Q: What does r²SCAN+rVV10 give for Ni7 Si3 (space group C2/m, #12)?
A: The total magnetic moment per atom is 0.00 μB/atom.

Task: estimate the LDA result for Y31NbAg32 (space group Im-3m) (remark: the magnetic order is undecided).
Answer: total magnetic moment per atom 0.04 μB/atom

Q: What does HSE06 give for hexagonal YGaO3 (space group P63cm)?
A: The total magnetic moment per atom is 0.00 μB/atom.

Task: estimate the r2SCAN result for ferroelectric orthorhombic HfO2.
Answer: total magnetic moment per atom 0.00 μB/atom

Task: estimate the HSE06+D3 result for Al1 Ga35 Se36 (space group P3m1, #156).
Answer: total magnetic moment per atom 0.00 μB/atom

Q: What does PBEsol give for Ag6 Ca1 Si2 (space group P4/mmm, #123)?
A: The total magnetic moment per atom is 0.00 μB/atom.

Task: estimate the r2SCAN result for PdGa7Rh8F48 (space group R-3) (remark: the magnetic order is undecided).
Answer: total magnetic moment per atom 0.02 μB/atom

Q: What does HSE06+D3 give for Cd5 O1 S4 (space group Cmc2_1, #36)?
A: The total magnetic moment per atom is 0.00 μB/atom.